rhombohedral AgInC₂O₆ [R3̄], (0001) surface, alternate slab termination; r²SCAN+rVV10 (remark: may be polar); surface energy per unit area: 1.03 J m-2
BiRuS [Pbca], (111) surface; r2SCAN; surface energy per unit area: 1.09 J m-2
cubic Sc₅Se₂S₆ [P4₃32], (211) surface; r²SCAN+rVV10; surface energy per unit area: 0.70 J m-2
W2FeB2 [Immm], (011) surface; r2SCAN; surface energy per unit area: 3.40 J m-2
BaPtSb [P63/mmc], (10-13) surface; r2SCAN; surface energy per unit area: 0.72 J m-2
orthorhombic Zn₃La₃As₃N₂ [Pmmn], (012) surface; r²SCAN+rVV10; surface energy per unit area: 0.78 J m-2
triclinic bismuth gold tantalum oxide (Bi₁₂AuTa₃O₂₈) [P1], (100) surface; r2SCAN (remark: may be polar); surface energy per unit area: 0.62 J m-2
tetragonal HfGa₂ intermetallic [I4₁/amd], (116) surface; r2SCAN; surface energy per unit area: 1.34 J m-2
orthorhombic cesium strontium fluoride (Cs₂SrF₄) [Pbam], (101) surface; r²SCAN+rVV10; surface energy per unit area: 0.39 J m-2
tetragonal V₆TcRu intermetallic [I4/mmm], (114) surface; r2SCAN; surface energy per unit area: 3.06 J m-2
trigonal lithium zinc nitride (Li₁₀Zn₈N₉) [P31m], (21̄1̄1) surface; r2SCAN; surface energy per unit area: 0.90 J m-2
orthorhombic Hf₆ReZn₅ intermetallic [Cmmm], (001) surface; PBEsol; surface energy per unit area: 2.08 J m-2
monoclinic In₁₈TlSb₅S₃₆ [Pm], (101) surface; r2SCAN; surface energy per unit area: 0.18 J m-2
YRh2 [Fd-3m], (100) surface; r2SCAN; surface energy per unit area: 1.88 J m-2
rhombohedral ordered Mg₀.₅Cd₀.₅S [R3̄m], (101̄7) surface; r²SCAN+rVV10; surface energy per unit area: 0.76 J m-2
triclinic Sc₄La₄PS₁₀Cl [P1], (011̄) surface; r2SCAN; surface energy per unit area: 0.67 J m-2
monoclinic Co₇Al₃ intermetallic [C2/m], (101) surface; r2SCAN; surface energy per unit area: 2.23 J m-2
orthorhombic Ta₂FeOsAl₂ intermetallic [Cmcm], (110) surface; r2SCAN; surface energy per unit area: 2.28 J m-2
MgZn3Te4 [I-42m], (103) surface; r2SCAN; surface energy per unit area: 0.48 J m-2
monoclinic mercury titanium tantalum oxide (Hg₄Ti₆Ta₄O₂₅) [C2], (110) surface; r²SCAN+U; surface energy per unit area: 0.82 J m-2
ScTiRh2SbTe [P-4m2], (001) surface; r2SCAN (remark: may be polar); surface energy per unit area: 1.46 J m-2
triclinic Al₂₃GdGeSi₅O₄₈ [P1], (201̄) surface; r2SCAN (remark: may be polar); surface energy per unit area: 1.31 J m-2
cubic titanium dioxide [Pm3̄m], (210) surface; r2SCAN; surface energy per unit area: 1.09 J m-2; vs observed: TiO2 (rutile, P42/mnm): mean surface energy 2.2 J/m² (calorimetry)
orthorhombic rhodium palladium phosphide (RhPdP) [Pnma], (210) surface; r2SCAN; surface energy per unit area: 1.52 J m-2